First-principles data

orthorhombic Mg2GeO4 in Fddd by PBEsol => polycrystalline transverse sound velocity 3.667 km s⁻¹, Debye temperature from elastic constants 546.1 K [experiment: Mg2GeO4 (olivine structure, Pnma): transverse speed of sound = 4.22 km/s (polycrystal, bulk density 3.97 g/cm3)]
monoclinic Mg2CdZnSe2S2 in Cm by SevenNet-0 (machine-learned potential) => polycrystalline transverse sound velocity 2.201 km s⁻¹, Debye temperature from elastic constants 252.1 K
orthorhombic Be4CdSSe4 in Imm2 by r²SCAN => polycrystalline transverse sound velocity 3.151 km s⁻¹, Debye temperature from elastic constants 393.4 K
BaSrCa4P4 in C2/m by PBE0 => polycrystalline transverse sound velocity 2.952 km s⁻¹, Debye temperature from elastic constants 315.2 K
tetragonal intermetallic MgNiSc2 in P4/mmm by PBEsol => polycrystalline transverse sound velocity 3.195 km s⁻¹, Debye temperature from elastic constants 402.3 K
monoclinic CsNaZnO2 (cesium sodium zinc oxide) in C2/c by PBEsol => polycrystalline transverse sound velocity 1.977 km s⁻¹, Debye temperature from elastic constants 260.3 K
triclinic MgCdAg2Sc2Te6 in P1 by r²SCAN => polycrystalline transverse sound velocity 1.347 km s⁻¹, Debye temperature from elastic constants 139.7 K
orthorhombic YSc2GaN4 (yttrium scandium gallium nitride) in Pmmm by PBEsol => polycrystalline transverse sound velocity 4.610 km s⁻¹, Debye temperature from elastic constants 673.9 K
monoclinic intermetallic LaNiAl in C2/m by PBEsol => polycrystalline transverse sound velocity 2.410 km s⁻¹, Debye temperature from elastic constants 294.1 K [experiment: LaNiAl (phase not stated): Debye temperature = 228 K (calorimetric, heat capacity)]
BaMnSn in P4/nmm by HSE06 => polycrystalline transverse sound velocity 2.098 km s⁻¹, Debye temperature from elastic constants 217.9 K
GaAl3As2Sb2 in Cm by PBEsol => polycrystalline transverse sound velocity 2.786 km s⁻¹, Debye temperature from elastic constants 312.2 K
monoclinic BaAg2SiSTe3 in Cm by PBEsol => polycrystalline transverse sound velocity 1.306 km s⁻¹, Debye temperature from elastic constants 142.7 K